| Formula | Space group | Method | Result |
|---|---|---|---|
| orthorhombic Y$_{3}$NiZn$_{3}$ | Imm2, no. 44 | r2SCAN | bulk modulus B 69 GPa |
| orthorhombic In$_{2}$CrSe$_{4}$ | Imma, no. 74 | HSE06 | calculated E$_{gap}$ 0.00 eV |
| monoclinic CaLa$_{2}$RuC$_{4}$ | C2/m, no. 12 | r2SCAN | electric field gradient (EFG) V$_{zz}$ at calcium nuclei 8.06 ×10²¹ V/m²; (V$_{xx}$ − V$_{yy}$)/V$_{zz}$ at the Ca site 0.23; absolute value of the nuclear quadrupole coupling constant of calcium 7.95 MHz; Ca NQR frequency ν$_{NQR}$ (highest line) 1.70 MHz; electric field gradient (EFG) V$_{zz}$ at lanthanum nuclei -12.3 ×10²¹ V/m²; (V$_{xx}$ − V$_{yy}$)/V$_{zz}$ at the La site 0.07 |
| tetragonal ordered Hf$_{0.2}$Zr$_{0.8}$N | I4/m, no. 87 | r2SCAN | mean Bader basin volume V$_{Bader}$ of Hf 11.0 Å³; mean Bader basin volume V$_{Bader}$ of Zr 11.5 Å³; mean Bader basin volume V$_{Bader}$ of N 12.5 Å³ |
| Sc4AsTe2S | P2/m | r2SCAN | average Bader charge of Sc 1.58 e; average Bader charge of As -1.94 e; average Bader charge of Te -1.33 e; average Bader charge of S -1.73 e |
| tetragonal Mn$_{7}$GaN$_{2}$ | P4/mmm, no. 123 | r2SCAN | absolute value of the nuclear quadrupole coupling constant of nitrogen 0.253 MHz; N NQR frequency ν$_{NQR}$ (highest line) 0.190 MHz |
| orthorhombic KYbPS$_{4}$ | Pnma, no. 62 | r²SCAN+rVV10 | average Bader charge of K 0.85 e; average Bader charge of Yb 1.58 e; average Bader charge of P 1.53 e; average Bader charge of S -0.99 e |
| tetragonal BaAg$_{2}$SiO$_{4}$ | I-42m, no. 121 | r2SCAN | m$_{h}$ (∥ ab) 0.97 m₀; c-axis hole effective mass 1.8 m₀ |
| orthorhombic RhPt$_{6}$Cu$_{5}$ | Immm, no. 71 | r2SCAN | volume-normalised absorption cross-section of a small spherical particle in water over 400–700 nm 15 μm²/μm³; volume-normalised absorption cross-section of a small spherical particle in water over 700–1350 nm 2.5 μm²/μm³ |
| tetragonal Rb$_{2}$TlTaSe$_{4}$ | I-42m, no. 121 | r²SCAN+rVV10 | average Bader charge of Rb 0.81 e; average Bader charge of Tl 0.52 e; average Bader charge of Ta 1.82 e; average Bader charge of Se -0.99 e |
| BiNiIrO6 | P42nm | r2SCAN | mean atomic spin moment of nickel including its induced spin density 1.95 Bohr magnetons; mean atomic spin moment of iridium including its induced spin density 1.69 Bohr magnetons |
| tetragonal Mg$_{5}$NiZn$_{4}$ | P4/mmm, no. 123 | r2SCAN | Fermi-level density of states 0.31 per eV per atom |